Calculated properties

r²SCAN run on tetragonal CaCo2P2 [I4/mmm, tetragonal] finished: magnetic moment = 0.3 Bohr magnetons per atom
r²SCAN run on cubic H6LaNaOs [F-43m, cubic] finished: ρ_calc = 6.05 g cm⁻³, decomposition energy ΔE_d (compound minus competing phases) = -113 meV/atom, crystal binding energy relative to isolated atoms = 3.61 eV/atom
r2SCAN+D4 run on rhombohedral Br3CNSi [R3m, rhombohedral] finished: ρ_calc = 2.58 g cm⁻³, decomposition energy ΔE_d (compound minus competing phases) = 344 meV/atom
vdW-DF-cx run on cubic Se4TaTl3 [I-43m, cubic] finished: formation enthalpy = -0.5 eV/atom